* m-ZrO2, complex of a Mg dopant on a Zr site and a Ti dopant on a Zr site, charge -1, spin 1/2, about C1 symmetry, nucleus: Zr with 7 O at 2.06 to 2.26 Å, 2.26 Å from the atom with the most spin: HSE06 (remark: this charge is never the stable one) quadrupole interaction constant eQV_zz/h for zirconium-91 -31.9 MHz, EFG asymmetry parameter η 0.41, spin-up minus spin-down electron count in the atom's Voronoi cell -0.013 electrons, integrated s spin density inside the atomic PAW sphere -0.002 electrons, l = 1 component of the spin population in the atom's PAW sphere -0.001 electrons, d contribution to the site's PAW-sphere spin magnetisation -0.010 electrons
* HfZrO4 [Pc], W on Hf's site next to a vacancy of O, polar orthorhombic phase, Hf and Zr in alternate (001) planes, charge +3, spin 1/2, on the O site with 2 Hf and 2 Zr at a mean 2.19 Å, about C1 symmetry, nucleus: Zr with 7 O at 2.03 to 2.32 Å, 3.4 Å from the atom with the most spin: r2SCAN on HSE06 geometries (remark: not checked against measurements; the sign means little, as η is near 1) quadrupole interaction constant eQV_zz/h for zirconium-91 28.0 MHz
* ZrSiO4 [I4_1/amd], complex of a N dopant on an O site and a N dopant on an O site, charge -1, spin 1/2, about C1 symmetry, nucleus: Zr with 2 N at 2.04 to 2.26 Å and 6 O at 2.17 to 2.38 Å, 2.26 Å from the atom with the most spin: r2SCAN on HSE06 geometries (remark: this charge is never the stable one) quadrupole interaction constant eQV_zz/h for zirconium-91 -42.3 MHz, spin-up minus spin-down electron count in the atom's Voronoi cell -0.023 electrons
* AlN, complex of a Zr dopant on an Al site and a Zr dopant on an Al site, charge -1, spin 1/2, about Cs symmetry, nucleus: Zr with 5 N at 2.11 to 2.62 Å, part of the defect and with the most spin: r2SCAN on HSE06 geometries (remark: not checked against measurements) quadrupole interaction constant eQV_zz/h for zirconium-91 29.1 MHz